An O atom (of a hydroxyl; neighbours Ga at 2.08 Å (which has 5 O), Zn at 2.11 Å (4 O), In at 2.19 Å (5 O); H at 0.973 Å; 0.97 Å from the defect) at an O vacancy holding two H (charge +2; as one H on metal and a hydroxyl; the missing O was bonded to 2 In and 1 Ga; nearest metals Ga at 1.8 Å, In at 2.1 Å, In at 3.0 Å, Ga at 3.7 Å and Ga at 3.7 Å) in amorphous InGaZnO4 was studied in r2SCAN meta-GGA (remark: not checked against measurements; a learned potential made the glass; without the cell's charged background, about 0.2 eV higher per unit of positive charge; with the core hole its sign may differ), where its initial-state O 1s core-level binding energy shift relative to the O average in the defect-free film equals 0.94 eV and its defect-induced initial-state shift in the O 1s binding energy of the same atom equals 1.97 eV.